First-principles data

## Si, neutral Si self-interstitial, 54-atom cell
DFT-LDA results
calculated maximum gap around the Fermi energy: 0.452 eV
calculated gap between the highest occupied and lowest unoccupied levels: 0.000 eV
experiment: undoped Si (cubic, Fd-3m): band gap = 1.12 eV (298 K)

## GaAl₂As₂Sb (P3m1)
HSE06 hybrid DFT results
calculated maximum gap around the Fermi energy: 0.672 eV
calculated gap between the highest occupied and lowest unoccupied levels: 0.672 eV

## Co₃Zn₂O₈ (P6₃mc)
HSE06 hybrid DFT results
calculated maximum gap around the Fermi energy: 1.713 eV
calculated gap between the highest occupied and lowest unoccupied levels: 1.713 eV
maximum local spin moment: 0.794 Bohr magnetons

## ordered W₀.₅Mo₀.₅Te₂ (P-6m2), Sb at the Te position (next to 3 W), under +1% of biaxial strain in the (0001) plane, 1 in 16
vdW-DF-C09 results
calculated maximum gap around the Fermi energy: 0.384 eV
calculated gap between the highest occupied and lowest unoccupied levels: 0.000 eV